Simulation summary

When V4IrSc3O16 (space group C2/m) is calculated with r²SCAN+U, the bulk modulus is 96 GPa.
We ran r²SCAN on InNiLaH2 (space group Amm2) and found that its bulk modulus is 79 GPa.
When Bi2Ga6Rh8Ba (space group P4/nmm) is calculated with r²SCAN, the bulk modulus is 107 GPa.
When BiRb3O3 (space group P2_13) is calculated with r²SCAN, the bulk modulus is 19 GPa.
When Sn4Pt3Co (space group Cmce) is calculated with r²SCAN, the bulk modulus is 131 GPa.
We ran r²SCAN on hexagonal Laves phase Co2Mg and found that its bulk modulus is 124 GPa.
We ran r²SCAN on Hf2KN3 (space group P-3m1) and found that its bulk modulus is 144 GPa.
We ran GGA-PBEsol on Ti7W2C6Sb2 (space group C2/m) and found that its bulk modulus is 172 GPa.
When Ba2IF3 (space group P4/nmm) is calculated with r²SCAN, the bulk modulus is 25 GPa.
When Ga3La4 (space group I-43d) is calculated with r²SCAN, the bulk modulus is 48 GPa.
We ran r²SCAN+rVV10 on MgCaTe2 (space group I-42d) and found that its bulk modulus is 30 GPa.
We ran r²SCAN on Sn3RhSr3 (space group C2/m) and found that its bulk modulus is 44 GPa.
When LiPrCo26Ni14Al4B12 (space group R3m) is calculated with r²SCAN, the bulk modulus is 211 GPa.
When CoB (space group Pnma) is calculated with r²SCAN, the bulk modulus is 327 GPa.
We ran r²SCAN on GaNbO4 (space group C2/m) and found that its bulk modulus is 188 GPa.
Measurements on Au (fcc, Fm-3m) find a bulk modulus of 167 GPa (commercial purity). When Au (space group P6_3/mmc) is calculated with r²SCAN+rVV10, the bulk modulus is 117 GPa.
When Ag5Pt4PdF2 (space group P-3m1) is calculated with r²SCAN, the bulk modulus is 164 GPa.
We ran r²SCAN+U+rVV10 on ReMoKO7 (space group Cmc2_1) and found that its bulk modulus is 29 GPa.
When NaSbTe2 (space group C2/c) is calculated with r²SCAN+rVV10, the bulk modulus is 20 GPa.
When Ga2YLaCa2O8 (space group P2_1/m) is calculated with r²SCAN, the bulk modulus is 122 GPa.
When BeLa3N3 (space group P4/mmm) is calculated with r²SCAN, the bulk modulus is 116 GPa.
We ran r²SCAN+rVV10 on luzonite-type In0.25Ga0.75As and found that its bulk modulus is 70 GPa.
We ran r²SCAN on Ru3IrB4 (space group P-6m2) and found that its bulk modulus is 327 GPa.
When Zn2MgAs2 (space group P-3m1) is calculated with r²SCAN+rVV10, the bulk modulus is 72 GPa.